{"compound": "orthorhombic yttrium rhenium boride Y3ReB7", "space_group": "Cmcm", "method": "r²SCAN+rVV10", "energy of formation [eV/atom]": -0.68}
{"compound": "rhombohedral sodium lithium magnesium chloride NaLiMg2Cl6", "space_group": "R3", "system": "compare: mixture", "method": "DFT-LDA", "volume in LDA [Å³ per atom]": 19.77, "formation energy in LDA [eV per atom]": -2.031}